{"formula": "Y2ScAg3S6", "sg": "P31m", "xc": "r2SCANh", "remark": "doubtful: it includes the strain energy of another functional's geometry", "mixing energy relative to YAgS₂ and ScAgS₂ in the P3m1 structure [meV/atom]": 6.935}